Within r2SCAN+rVV10, the reaction F(g) → F(surface) on NiAl(110) + 8.7 F/nm² (adsorbed on the bare surface) (0.92 nm² surface cell) (remark: this method missed its lab check; a rebuilt layer, which a real surface needn't reach) is found to have a mean reaction energy between zero coverage and this coverage of -5.22 eV.
Within r2SCAN ΔSCF on HSE06 geometries, a Si atom (bonded to 4 Si at 2.33 to 2.37 Å; 1.9 Å into the Si from the Si/SiO2 interface at the channel's lower face) in a stack of HfO<sub>2</sub>/SiO<sub>2</sub>/Si(001) stack with La doping in the dielectric (remark: atoms' shifts narrowly missed their lab check; one small model of the interface; the frozen core made Si's shifts 12% too large in test molecules) is found to have a ΔE<sub>B</sub>(Si 2p) referenced to the average line position inside the silicon of -0.26 eV.
the surface reaction SiHN(CH<sub>3</sub>)<sub>2</sub>_ads → N(CH<sub>3</sub>)<sub>2</sub>_ads + SiH_ads on Mo<sub>3</sub>Si(110), Si termination was studied in r2SCAN+rVV10//rev-vdW-DF2 (remark: the same calculation in rev-vdW-DF2 missed its lab check), where its activation energy (E<sub>a</sub>) relative to the adsorbed reactant state equals 0.50 eV.
Within HSE06-D3(BJ)//r2SCAN+rVV10, the reaction O-InMe2* + O3 → O-InMe(OOOMe)* (oxidant's insertion; following O-H* + InMe3 → O-InMe2* + CH4; the grafted In is bonded to one O and one OH of the surface) on α-cristobalite SiO<sub>2</sub>(101) with 4.9 Q3 silanols (single Si-OH) per nm² (1.63 nm² surface cell) (remark: not checked against measurements; the surface has already gained unpaired spins) is found to have an adsorption energy prior to reaction, negative for binding of -0.37 eV.
Within DD-RSH-CAM, a substitutional potassium impurity in c-Si (remark: this charge state isn't settled) is found to have a K–Si nearest-neighbour bond length for charge +2 of 2.97 Å and a magnitude of the K displacement from its lattice site for defect charge +2 of 0.48 Å.
the bimolecular gas-phase abstraction step SiH<sub>3</sub> + SiH<sub>2</sub>I<sub>2</sub> → SiH<sub>3</sub>I + SiH<sub>2</sub>I was studied in CCSD(T)//ωB97X-D3(BJ), where its molar reaction enthalpy Δ<sub>r</sub>H at T = 298 K equals -5.7 kJ/mol.
Interstitial B in wurtzite GaN (P63mc) (charge +3, no free-carrier scattering, 1e20 defects/cm³, 300 K, relaxation-time approximation) was studied in PBEsol (partly with r2SCAN force constants) + T-matrix and Boltzmann transport (remark: the same calculation in r2SCAN missed its lab check on dopants that give free carriers; the defect's scattering is probably a little low; from a small supercell, whose images affect the defect strongly; rough, as an atom is too loosely held to be harmonic; the force constants are rough), where its cut-off frequency below which phonon modes account for 50% of the lattice heat conduction equals 3.9 THz and its phonon mean free path at 50% cumulative thermal conductivity equals 48 nm.
A substitutional rhodium impurity in diamond-cubic Ge (Fd-3m, No. 227) (defects of charge -1 at 1×10²⁰ cm⁻³, 300 K, single-mode relaxation time approximation, no scattering by free electrons or holes) was studied in HSE06 (partly with r2SCAN force constants) + T-matrix and Boltzmann transport (remark: the same calculation in r2SCAN missed its lab check on dopants that give free carriers; rough, as its electronic state depends on the k-points; rough, as an atom is too loosely held to be harmonic; the force constants are rough), where its cut-off frequency below which phonon modes account for 50% of the lattice heat conduction equals 2.6 THz and its phonon mean free path at 50% cumulative thermal conductivity equals 64 nm.
The reaction Si2Cl6 → Si2Cl5* + Cl* on bare W(110) surface (1.13 nm² supercell) was studied in r2SCAN+rVV10 (remark: not checked against measurements), where its E(adsorbed products) − E(separated reactants) equals -3.98 eV.
Within r2SCAN+rVV10 with HSE06 band edges, an interstitial silicon atom in As<sub>2</sub>Se<sub>3</sub> (C2/m, No. 12) (remark: a further charge may be stable; a charge may not be stable; a lower state may be missing; this method missed its lab check) is found to have a highest stable defect charge state of 4 e.
A C atom (bonded to H and 2 C; one of 5 alike) of intact adsorbed aniline on surface-hydroxylated m-ZrO<sub>2</sub>(-111) (4.5 OH_br/nm²) (surface concentration Γ = 0.75 nm⁻²) was studied in PBEsol ΔSCF on r2SCAN+rVV10 geometries (remark: its lab check passed, but had no case like this; a bond of the surface opens), where its C 1s core-level binding energy (CLBE, from the surface's pre-adsorption vacuum level, aligned to one measured peak) equals 289.35 eV.
The reaction [C6H6N]* + HfI4 → I* + [C6H6N]HfI3 at a full inhibitor layer of aniline (bound by aniline + OH* → C6H6N* + H2O; 4.2 per nm²), less one molecule per cell, on amorphous HfO<sub>2</sub> with 6.7 OH/nm² (1.19 nm² supercell) was studied in r2SCAN+rVV10 (remark: not checked against measurements; in the adsorbed product the ligand only bridges to the surface; one patch of a glass that a learned potential made), where its E(adsorbed products) − E(separated reactants) equals -0.05 eV.
An In atom (neighbours O at 2.08, 2.17, 2.18, 2.23, 2.26 and 2.31 Å; nearest metal Zn at 2.85 Å; 4.32 Å from the defect) at an O vacancy (charge +1; the missing O was bonded to 2 In and 2 Zn; nearest metals Zn at 2.0 Å, In at 2.3 Å, Zn at 2.5 Å, In at 2.9 Å and Zn at 3.3 Å) in amorphous indium-zinc oxide (1:5 In:Zn) was studied in r2SCAN (remark: a learned potential made the glass; it may ionize in a larger cell; this form is never the stable one in HSE06), where its integrated s spin density within the atom's PAW sphere equals 0.006 electrons, its p-electron spin moment of the atom within its PAW sphere equals 0.001 electrons and its on-site d spin population (PAW sphere) equals 0.000 electrons.
the gas-phase reaction e + CBr<sub>2</sub>I<sub>2</sub> → CBrI<sub>2</sub> + Br⁺ + 2e was studied in PBE0-D3(BJ)//ωB97X-D3(BJ), where its thermochemical threshold E<sub>th</sub>(0 K) equals 13.86 eV.
Within r2SCAN-D4//ωB97X-D3(BJ), the gas-phase reaction Hf(CH3)2Cp2 + Si(OH)(NH2)3 → Hf(OSi(NH2)3)(CH3)Cp2 + CH4 (second reactant: a molecular model of a silanol on nitride; surface modeled: silicon nitride) (remark: not checked against measurements) is found to have a molar reaction enthalpy Δ<sub>r</sub>H at T = 298 K of -195.6 kJ/mol.
W(CO)<sub>6</sub> adsorbate on a bare α-Al<sub>2</sub>O<sub>3</sub>(0001) slab (associative (non-dissociative) adsorption at 0.73 nm⁻²) was studied in r2SCAN+rVV10, where its net charge of the adsorbed species by Bader partitioning equals -0.04 e and its vacuum level shift upon adsorption equals -1.40 eV.